First-principles data

When AlGe2LaPt in I4mm, #107 (on the lattice of LaPtGe2Si) is calculated with r²SCAN, the density of states within about 0.2 eV of the Fermi level is 0.359 states/eV per atom.
We ran vdW-DF on TaWPt6 in P-6m2 and found that its density of states within about 0.2 eV of the Fermi level is 0.467 states/eV per atom.
We ran r²SCAN+SOC on ScZr3 in P-6m2 and found that its density of states within about 0.2 eV of the Fermi level is 1.021 states/eV per atom and its mean Fermi velocity is 2.432 10⁵ m/s.
We ran HSE on MoSi2Ta5 in P-4m2, #115 and found that its density of states within about 0.2 eV of the Fermi level is 0.739 states/eV per atom.
We ran TPSS on AsTi in P-6m2, #187 (-1% biaxial strain in the (0001) plane) and found that its density of states within about 0.2 eV of the Fermi level is 0.604 states/eV per atom, its mean Fermi velocity is 2.841 10⁵ m/s, its spin polarisation near the Fermi level is -14.32 %, its largest spin moment on one atom is 0.560 μB, its energy relative to the unstrained cell is 2.252 meV/atom and its mean in-plane stress, positive in tension is -1.661 GPa.
When NbO2Sc6Ta in Fm-3m, #225 is calculated with r²SCAN+SOC, the density of states within about 0.2 eV of the Fermi level is 1.173 states/eV per atom.
We ran MS0 on Y2IrCuC in P4/mmm (on the lattice of Y2IrAuC) and found that its density of states within about 0.2 eV of the Fermi level is 0.294 states/eV per atom.
We ran r²SCAN+rVV10 on alpha-Sn in Fd-3m (-1.2% biaxial strain in the (001) plane) and found that its density of states within about 0.2 eV of the Fermi level is 0.026 states/eV per atom, its energy relative to the unstrained cell is 2.405 meV/atom and its mean in-plane stress, positive in tension is -0.863 GPa.
We ran r²SCAN on CN3V2W2 in Cmmm, #65 and found that its density of states within about 0.2 eV of the Fermi level is 0.701 states/eV per atom.
We ran mBEEF on STe2Zr in P21/m, #11 and found that its density of states within about 0.2 eV of the Fermi level is 0.170 states/eV per atom.
We ran LDA on CuSnZr in P63mc, #186 (+0.5% biaxial strain in the (0001) plane) and found that its density of states within about 0.2 eV of the Fermi level is 0.389 states/eV per atom.
We ran GGA-PBEsol on CdEu4STe4 in R3m, #160 and found that its density of states within about 0.2 eV of the Fermi level is 1.582 states/eV per atom, its spin polarisation near the Fermi level is 96.19 % and its largest spin moment on one atom is 6.843 μB.
We ran HSE on HfTiCu in I4mm (+1.5% uniaxial strain along [100]) and found that its density of states within about 0.2 eV of the Fermi level is 0.379 states/eV per atom, its mean Fermi velocity is 4.160 10⁵ m/s, its energy relative to the unstrained cell is 1.646 meV/atom and its uniaxial stress, positive in tension is 2.174 GPa.
We ran GGA-PBEsol on NOSrY in P4/mmm, #123 (on the lattice of CaYNO) and found that its density of states within about 0.2 eV of the Fermi level is 0.011 states/eV per atom.
When CuSr in R-3m, #166 (-3% uniaxial strain along [0001]) is calculated with WC, the density of states within about 0.2 eV of the Fermi level is 0.566 states/eV per atom and the mean Fermi velocity is 4.822 10⁵ m/s.
We ran GGA-PBEsol on CuMoPtTa in Pmmm, #47 and found that its density of states within about 0.2 eV of the Fermi level is 0.925 states/eV per atom, its mean Fermi velocity is 3.815 10⁵ m/s, its shear modulus (Hill average) is 86.12 GPa, its Young's modulus (Hill average) is 231.3 GPa, its Poisson's ratio (Hill average) is 0.343 and its longitudinal speed of sound in a polycrystal is 4.890 km/s.
We ran HSE on MoB3 in R-3m (+0.8% biaxial strain in the (0001) plane) and found that its density of states within about 0.2 eV of the Fermi level is 0.096 states/eV per atom, its energy relative to the unstrained cell is 2.213 meV/atom and its mean in-plane stress, positive in tension is 4.931 GPa.
When Mn2NiSn in F-43m, #216 is calculated with LDA (VWN) (remark: not the ground state), the density of states within about 0.2 eV of the Fermi level is 1.856 states/eV per atom, the mean Fermi velocity is 1.661 10⁵ m/s, the spin polarisation near the Fermi level is -67.65 % and the largest spin moment on one atom is 3.308 μB.
We ran rev-vdW-DF2 on CuNb2Sb3 in P-4m2, #115 (-0.75% uniaxial strain along [001]) and found that its density of states within about 0.2 eV of the Fermi level is 0.571 states/eV per atom, its energy relative to the unstrained cell is 0.617 meV/atom and its uniaxial stress, positive in tension is -1.440 GPa.
When AgCu in P63/mmc, #194 is calculated with BEEF-vdW, the density of states within about 0.2 eV of the Fermi level is 0.289 states/eV per atom and the mean Fermi velocity is 8.565 10⁵ m/s.
We ran rev-vdW-DF2 on Pt2CdCu in P4mm and found that its density of states within about 0.2 eV of the Fermi level is 0.520 states/eV per atom and its mean Fermi velocity is 6.376 10⁵ m/s.
We ran HSE on Ba2CuO3 in Immm (+1.5% biaxial strain in the (001) plane) and found that its density of states within about 0.2 eV of the Fermi level is 0.089 states/eV per atom, its energy relative to the unstrained cell is 3.168 meV/atom and its mean in-plane stress, positive in tension is 1.964 GPa.
We ran WC on PdTeSe in Pmn21 and found that its density of states within about 0.2 eV of the Fermi level is 0.513 states/eV per atom.
When Ag5Pt in Cmmm, #65 is calculated with GGA-PBEsol, the density of states within about 0.2 eV of the Fermi level is 0.274 states/eV per atom, the shear modulus (Hill average) is 43.39 GPa, the Young's modulus (Hill average) is 118.0 GPa, the Poisson's ratio (Hill average) is 0.360, the longitudinal speed of sound in a polycrystal is 3.990 km/s and the transverse speed of sound in a polycrystal is 1.864 km/s.